Simulation summary

wurtzite ZnO with Na on 25% of the cation sites and Al on 25% of the cation sites (stress-free, one quasi-random Zn24Na12Al12O48 cell) was studied in r²SCAN+rVV10 (remark: not checked against measurements), where its √(C33^D/ρ) equals 6.45 km/s.
wurtzite-type AlN containing 2.08 at.% substitutional arsenic on an anion basis (unstrained Al48N47As supercell) was studied in DFT-HSE06, where its √(C33^D/ρ) equals 10.93 km/s.
Within DFT-HSE06, layer-ordered wurtzite AlN with all dopants in every second basal plane (Mg on 25% and Zr on 25% of all cation sites) (unstrained Al24Mg12Zr12N48 supercell) is found to have a √(C33^D/ρ) of 7.74 km/s.
Within DFT-HSE06, wurtzite Zn0.67Mg0.33O doped with Ga (8.33% of cation sites), charge-compensated by cation vacancies (4.17% of cation sites) (fully relaxed Zn26Mg16Ga4O48 supercell, one special quasi-random structure) (remark: not checked against measurements) is found to have a √(C33^D/ρ) of 6.40 km/s.